Simulation summary

When PtMg₂O₄ (Imma) is calculated with r2SCAN+rVV10, the density ρ is 6.67 g cm⁻³, the ΔE vs. competing phases is 11 meV atom⁻¹ and the energy of cohesion is 5.04 eV/atom.
When InLiGeO₄ (Pnma) is calculated with r²SCAN, the density ρ is 5.25 g cm⁻³, the ΔE vs. competing phases is -10 meV atom⁻¹ and the energy of cohesion is 4.72 eV/atom.